- SnTcO4 (I4_1md, #109): HSE calculated smallest direct band-gap energy Eg,dir 2.48 eV
- boron carbide (R-3m, #166): SCAN net magnetic moment μ 0.00 μB per atom
- Fe3Pt8Al (C2/m, #12): r²SCAN largest site-resolved magnetic moment 3.38 μB, magnetization 0.80 T, magnitude of the spin polarisation of the Fermi-level density of states 33 %, energy of the lowest non-ferromagnetic order relative to the ferromagnetic state 19.2 meV per magnetic atom
- Li2IrTeSe5 (P2_12_12_1, #19): r²SCAN average volume per atom 21.2 Å³ per atom
- SrAs3 (C2/m), start: HSE06: G0W0 from HSE06 with spin-orbit coupling G0W0 class margin 0.10 eV, E_inv (G0W0, negative for inverted bands) -0.10 eV, lasting inversion energy from one-shot GW -0.10 eV
- Ag3ScGeO5 (Cmc2_1, #36): r²SCAN E_f -1.56 eV atom⁻¹
- Fe9BeAl17 (I4mm): r²SCAN E_f -0.22 eV atom⁻¹
- Cu3AlP2 (P3m1), no spin: r²SCAN+rVV10 density ρ 5.02 g/cc, cohesive energy per atom 4.15 eV atom⁻¹, electronic DOS g(EF) 0.242 per eV per atom
- Tl2Sb2S (R-3m, #166): r²SCAN+rVV10 compression modulus 25 GPa
- Hf4Mn5NiSi2 (Amm2, #38): r²SCAN density ρ 10.25 g/cc, energy above the lowest-energy combination of other phases 42 meV atom⁻¹, cohesive energy per atom 5.09 eV atom⁻¹, electronic DOS g(EF) 0.37 per eV per atom
- Zr6SnSi2 (P4/ncc): r²SCAN density ρ 6.48 g/cc, energy above the lowest-energy combination of other phases 60 meV atom⁻¹, cohesive energy per atom 5.89 eV atom⁻¹, electronic DOS g(EF) 0.45 per eV per atom
- Mg3Be7H20 (Pc, #7): r²SCANh net magnetic moment μ 0.00 μB per atom